At the HSE06 level, ordered CsEuP0.5As0.5 in P4mm (on the lattice of Cs2Ca2PAs) (remark: doubtful) shows a computed band gap of 1.34 eV.
According to r2SCAN-L, Hf4InC2Sb in P-6m2 (at 5 GPa) has a computed band gap of 0.00 eV.